Computed values

Compound	Symmetry	Functional	Result
YNiRhSn	F-43m	r2SCAN meta-GGA	reflectance (450 nm) 45 %; reflectance (550 nm) 49 %; reflectance (633 nm) 49 %; reflectance (650 nm) 49 %
Ba1 N3 Ni1	C2/m, No. 12	r2SCAN meta-GGA	theoretical least direct gap 0.61 eV
Au1 Ga1 V1	P4/nmm, No. 129	r2SCAN meta-GGA	absorption of a small sphere in water (400 to 700 nm) 9.5 μm²/μm³; absorption of a small sphere in water (700 to 1350 nm) 3.6 μm²/μm³
pyrochroite manganous hydroxide	-	r2SCAN+U+rVV10	mean Bader basin volume (Mn) 10.2 Å³; mean Bader basin volume (O) 14.6 Å³; mean Bader basin volume (H) 2.1 Å³
InGaBi	I4mm	r2SCAN+rVV10	permittivity at 633 nm (ε1) -32; permittivity at 633 nm (ε2) 35
Ca1 Ge2 O7 Pu1	C2, No. 5	r2SCAN+U	theoretical band gap 1.92 eV
MnCo3Si4	R3	r2SCAN meta-GGA	bulk modulus 229 GPa
BiF5 (bismuth(V) fluoride)	I4/m, No. 87	r2SCAN meta-GGA	r2SCAN gap without the coupling 2.75 eV